Computed values

Y2ZrIr3 (space group P63/mmc, #194), (10-10)-oriented surface, 4.9 Å film by r2SCAN+SOC -> density of states within about 0.2 eV of the Fermi energy 0.949 states/eV per atom